Computed values

DFT (PBEsol) run on In3GaSb4 (I-42m) finished: cell volume per atom = 33.0 A^3/atom
HSE06 hybrid DFT run on FeIr7 (Fm-3m, No. 225), pressure: 15 GPa (remark: not the ground state) finished: theoretical E_gap = 0.00 eV